Calculated properties

When TaW2S6 (Cm) is calculated with r2SCAN+D3(BJ), the mean interlayer distance is 6.069 Å.
When Hf5SSe8Te (Cm) is calculated with HSE06+D3, the mean interlayer distance is 6.420 Å.
When CaMnCl4 (P2/m) is calculated with r2SCAN+rVV10, the mean interlayer distance is 5.805 Å.
When CdZn2Se3 (P2_1/m) is calculated with HSE06+D3, the mean interlayer distance is 5.161 Å.
We ran HSE06+D3 on ZrSn3Se8 (P2/m) and found that its mean interlayer distance is 6.355 Å.
When Hf3SnS8 (P2/m) is calculated with r2SCAN+D3(BJ), the mean interlayer distance is 5.909 Å.
We ran r2SCAN+D3(BJ) on GeSeTe (C2/m) and found that its mean interlayer distance is 7.218 Å.
We ran HSE06+D3 on KSnFI2 (P21/m) and found that its mean interlayer distance is 8.721 Å.
When Hf4NbS10 (C2/m) is calculated with r2SCAN+D3(BJ), the mean interlayer distance is 5.868 Å.
We ran HSE06+D3 on InBiS (C2/m) and found that its mean interlayer distance is 5.714 Å.
We ran rVV10 on TiVPtSe6 (Cm) and found that its mean interlayer distance is 5.983 Å.
When NbFeS5 (P2_1/m) is calculated with rVV10, the mean interlayer distance is 7.990 Å.
When TaS5 (P2_1/m) is calculated with r2SCAN+D3(BJ), the mean interlayer distance is 6.250 Å.
When SbVS4 (P2/m) is calculated with r2SCAN+D3(BJ), the mean interlayer distance is 5.792 Å.
When Sb6S2Se2Te5 (C2/m) is calculated with r2SCAN+D3(BJ), the mean interlayer distance is 10.17 Å.
When ordered Sn0.6Ge0.4Se2 (C2/m) is calculated with r2SCAN+D3(BJ), the mean interlayer distance is 6.190 Å.
We ran r2SCAN+D3(BJ) on V2Sn3Se10 (C2/m) and found that its mean interlayer distance is 6.076 Å.
When In2Sb2S3Te3 (Pm) is calculated with r2SCAN+D3(BJ), the mean interlayer distance is 9.679 Å.
We ran HSE06+D3 on Ga2Se5 (C2/m) and found that its mean interlayer distance is 6.373 Å.
We ran HSE06+D3 on CdSn2I6 (C2/m) and found that its mean interlayer distance is 7.191 Å.
When ordered ZrSe0.75Te1.25 (Pm) is calculated with r2SCAN+D3(BJ), the mean interlayer distance is 6.574 Å.
We ran r2SCAN+D3(BJ) on SbNbSe4 (C2/m) and found that its mean interlayer distance is 6.157 Å.
We ran rVV10 on InGaSe3 (P2_1/m) and found that its mean interlayer distance is 5.114 Å.
We ran r2SCAN+D3(BJ) on Zr2VS4Te2 (Cm) and found that its mean interlayer distance is 6.588 Å.